Calculated properties

Cu₂CdSnS₄ [C2] | GGA-PBEsol | E − E(I4̄2m ordering): 3.142 meV/atom
Na2InGaTe4 [Pmm2] | SG4 | E − E(I4̄2m ordering): 4.413 meV/atom
Cu₂BiScSe₄ [Pmm2] | HSE | E − E(I4̄2m ordering): 1.204 meV/atom
AuCu₂GeTe₄ [P1] | LDA (remark: doubtful: it includes the strain energy of another functional's geometry) | E − E(I4̄2m ordering): 4.354 meV/atom
ordered Cs₂Sr₀.₅Ca₀.₅MgBi₂ [Ama2] | r²SCAN | E − E(I4̄2m ordering): 4.945 meV/atom
AuCu2GaTe4 [Amm2] | PET-MAD-S 1.6 (machine-learned potential) | E − E(I4̄2m ordering): -1.988 meV/atom
MgHg3Se4 [Amm2] | TM (remark: doubtful: it includes the strain energy of another functional's geometry) | E − E(I4̄2m ordering): 0.008 meV/atom
Cu₃SbSe₄ [Pc] | BLYP (remark: doubtful: it includes the strain energy of another functional's geometry) | E − E(I4̄2m ordering): 39.54 meV/atom
Rb₂CdPbTe₄ [P4₂/mcm] | HSE (remark: doubtful: it includes the strain energy of another functional's geometry) | E − E(I4̄2m ordering): 69.01 meV/atom
AgZn₂GaS₄ [Aem2] | N12-SX (remark: doubtful: it includes the strain energy of another functional's geometry) | E − E(I4̄2m ordering): 23.59 meV/atom
BeCu₂SiSe₄ [Amm2] | SevenNet-0 (machine-learned potential) | E − E(I4̄2m ordering): 23.91 meV/atom
MgAgZn2Se4 [P1] | optPBE-vdW (remark: doubtful: it includes the strain energy of another functional's geometry) | E − E(I4̄2m ordering): -7.350 meV/atom
Rb₂ZnGeSe₄ [P4/nbm] | r²SCAN | E − E(I4̄2m ordering): 10.04 meV/atom
ordered ZnS₀.₅Se₀.₂₅Te₀.₂₅ [Aem2] | r²SCAN | E − E(I4̄2m ordering): -7.609 meV/atom
Ag3BiSe4 [Pc] | SOGGA (remark: doubtful: it includes the strain energy of another functional's geometry) | E − E(I4̄2m ordering): 21.99 meV/atom
ordered InAs₀.₂₅Sb₀.₇₅ [Pmm2] | HSE (remark: doubtful: it includes the strain energy of another functional's geometry) | E − E(I4̄2m ordering): 2.695 meV/atom